Computed values

* silicon-I, point defect Cl_Si, charge +2, spin 1/2, about C2v symmetry, nucleus: Si with 4 Si at 2.35 to 2.37 Å, 3.54 Å from the atom with the most spin, mean of 2 alike: PBEsol on HSE06 geometries (remark: another electronic state than HSE06's; the isotropic part lacks core polarization) isotropic ²⁹Si hyperfine coupling a -0.87 MHz, axial ²⁹Si hyperfine coupling b (A∥ = a + 2b) -0.78 MHz